Computed values

According to r2SCAN meta-GGA, the (11-21) surface of ThPtIn (space group P-62m) (remark: on the ThPt side of (11−21), nearest to Pt and Th) has a r2SCAN dissociative adsorption energy of CH4 (adjacent fragments) of -0.05 eV.
At the r2SCAN meta-GGA level, the Ge3Rh5(0001) surface (space group No. 164) (remark: on (0001), next to Rh) shows a r2SCAN dissociative adsorption energy of CH4 (adjacent fragments) of 0.41 eV.